Calculated properties

stannite copper cadmium germanium selenide was studied in PBEsol, where its volume equals 22.7 Å^3/atom.

Ca4Zn2N2BiSb in P4/mmm (P4/mmm order with 100% unlike pairs) was studied in r²SCAN, where its volume equals 20.5 Å^3/atom.